| crystal | case | theory | remark | (+2/+1) charge transition level above the VBM of amorphous InGaZn$_{4}$O$_{7}$ [eV] | (+2/0) charge transition level above the VBM of amorphous InGaZn$_{4}$O$_{7}$ [eV] |
|---|---|---|---|---|---|
| near-interfacial V_O defect containing 2 added H atoms, a-Al$_{2}$O$_{3}$ on a-InGaZn$_{4}$O$_{7}$ | within non-crystalline Al$_{2}$O$_{3}$, 0.2 Å from interface no. 1 | HSE06 hybrid DFT | one site in one model; one charge is only metastable; its depth differs with its charge; this method missed its lab check | 5.26 | 2.93 |